Calculated properties

| Crystal | Space group | Functional | Remark | Formation energy referenced to the P-62m phases of Zr6AlAs2 and Hf6AlAs2 [meV/atom] |
|---|---|---|---|---|
| Hf4Zr2AlAs2 | Amm2 | LAK | doubtful: it includes the strain energy of another functional's geometry | 37.69 |